Simulation summary

1. TiVMoPt(110) in F-43m, thickness t = 8.7 Å: MS0 work function 4.69 eV
2. K2NaAg3C6N6 in P-31m, B substituting for C (BC), site fraction 1/12: MACE-MPA-0+D3(BJ) (machine-learned potential) substitutional energy 1.09 eV